Simulation summary

According to r2SCAN with HSE06 band edges, interstitial H in Y4Ti3GeO14 (R-3m) has a transition level above valence band (+1/-1) of 3.51 eV and a transition level below conduction band (+1/-1) of 0.98 eV.
According to r2SCAN with HSE06 band edges, the H interstitial in wadsleyite (dimagnesium silicate) (Imma) (optimal growth conditions for forming the defect) has a formation energy with Fermi level at valence band top (charge +1) of -2.08 eV and a formation energy with Fermi level at valence band top (charge -1) of 7.15 eV.
At the r²SCAN level, the (01-12) surface of ScSnO2 (R-3m) (O-terminated, with ScSn beneath) shows a surface energy of 0.81 J/m².
According to r2SCAN with HSE06 band edges, a vacant O site in Sn3O4 (tritin tetraoxide) (P4_2/mbc) (Wyckoff site 8g, x = 0.33, y = 0.83, z = 0.25, growth conditions minimizing the defect's E_form) (remark: further charges may be stable) has a formation energy with Fermi level at valence band top (charge +2) of 0.15 eV, a formation energy with Fermi level at valence band top (charge +1) of 0.69 eV, a formation energy with Fermi level at valence band top (charge 0) of 1.36 eV, a formation energy with Fermi level at valence band top (charge -1) of 3.35 eV and a formation energy with Fermi level at valence band top (charge -2) of 5.62 eV.